First-principles data

brookite TiO₂, shear strain of +1.8% between the [001] and [100] directions; HSE06 hybrid DFT; computed smallest direct gap: 3.795 eV [observed: unstrained TiO2 (brookite, Pbca): band gap 3.1 eV]
TlTaF8 in Amm2; GW (G0W0 from r2SCAN); strong-absorption onset (α = 10 μm⁻¹): 6.296 eV; 589 nm reflectivity: 5.360 %; refractive index at 589 nm: 1.603; extinction coefficient at 589 nm: 0.000; refractive index at 193 nm: 1.847; extinction coefficient at 193 nm: 0.165